Calculated properties

| Crystal | System | Functional | Remark | net Ir gain per ALD cycle at a substrate temperature of 200 °C [atoms/nm²] | net Ir gain per ALD cycle at a substrate temperature of 300 °C [atoms/nm²] | net Ir gain per ALD cycle at a substrate temperature of 400 °C [atoms/nm²] |
|---|---|---|---|---|---|---|
| plasma-free ALD of Ir metal on Ir(111) by successive pulses of IrH(CO)4, O2 and H2 | doses: 10 Pa for 2 s then 100 Pa for 10 s then 100 Pa for 10 s, with 5 s purges | a mean-field microkinetic model on RPBE//rev-vdW-DF2 (worse than guessing on published processes) | this model missed its lab check; the model has no sink for the precursor's carbon, so any that stays limits growth; unlimited, CVD-like growth from an endless supply of gas | 760 | 110000 | 67000 |